bare AlN(101̄0) surface, N atom (in C4H12N2Sn; bonded to 2 C and Sn) of reacted Sn(NMe2)4 (split into C4H12N2Sn (on Al and N), C2H6N (on Al and N) and C2H6N (on Al)), adsorbate coverage of 0.59 per nm²
functional: r²SCAN on r²SCAN+rVV10 geometries
remark: other products may be lower
ground-state QTAIM charge of N: -1.29 e
final-state Bader charge of N, including the core-hole charge: -1.20 e
adsorbate Bader electron gain in the core-hole state (overstates charge transfer): 0.19

hydroxylated monoclinic HfO₂(1̄11) surface (2.3 terminal OH/nm², 2.3 bridging OH/nm²), N atom (in C2CoNO3; bonded to O and Co) of the adsorbed product of the step Co(CO)3(NO) → Co(CO)2(NO)* + CO, adsorbate coverage of 0.76 per nm²
functional: r²SCAN on r²SCAN+rVV10 geometries
remark: the product may have lower forms
ground-state QTAIM charge of N: 0.07 e

α-GaN, pair made of an As atom occupying a N lattice site and a Ca atom occupying a Ga lattice site (As_{N}–Ca_{Ga}), charge +3, atom: N with 1 As at 1.89 Å, 2 Ga at 1.94 to 1.96 Å and 1 Ca at 2.24 Å, 1.7 Å from the defect
functional: r2SCAN meta-GGA
N Bader charge q (ground state): -1.49 e
N Bader charge variation ΔQ with respect to the perfect lattice: 0.12 e